Simulation summary

PBEsol predicts that the (100) facet of tetragonal Cu2ErSi2 (space group I4/mmm, no. 139) (7.8 Å film) has a vacuum work function of 4.10 eV.
AM05 predicts that Ag incorporated on the Pd sublattice (12-fold site) in tetragonal AlPd5Y (space group P4/mmm, no. 123) (1 in 20) has an electronic DOS in a window of about ±0.4 eV centered on the Fermi energy of 0.310 states/eV per atom.
LDA gives the (100) facet of tetragonal ZnAg2SiO4 (space group I-4, no. 82) (7.4 Å film) (remark: doubtful: it includes the strain energy of another functional's geometry) a surface formation energy of 1.19 J/m2.
r²SCAN predicts that the (10-11) facet of rhombohedral Sn4NiPd2 (space group R-3m, no. 166) (3.6 Å film) has a vacuum work function of 4.39 eV.
PBEsol gives tetragonal Pt12Mg3Ge (space group P4/mmm, no. 123) an a of 3.903 Å and a lattice parameter c of 15.69 Å.
HSE06 predicts that Hf incorporated on the Zr sublattice in a sheet of ZrSe2I2 (25% Hf) has an ionization potential of 6.37 eV.
HSEsol predicts that CaF2-type Al2Pt has an electronic DOS in a window of about ±0.4 eV centered on the Fermi energy of 0.337 states/eV per atom.
r²SCAN+SOC gives a film with its surfaces parallel to the (111) planes of Al3Dy (about 7 Å thick, with Sc for the outermost Dy) (remark: doubtful) a magnetization M of 0.39 μB per atom.
HSE12s predicts that the (100) facet of monoclinic Al2Ga4AsSb5 (space group C2, no. 5) (6.4 Å film) has a computed VBM–CBM gap of 0.57 eV.
mBEEF predicts that the (110) facet of orthorhombic WNbTaSi6 (space group Fmm2, no. 42) (8.0 Å film) (remark: doubtful: it includes the strain energy of another functional's geometry) has a surface formation energy of 2.29 J/m2.
HSE06 predicts that the (11-20) surface of PtBi2Se (space group R-3m) (4.0 Å film) (remark: doubtful: it includes the strain energy of another functional's geometry) has a surface formation energy of 0.25 J/m2.
r²SCAN gives rhombohedral La2Se3 (space group R-3c, no. 167) an average volume per atom of 33.6 Å³/atom.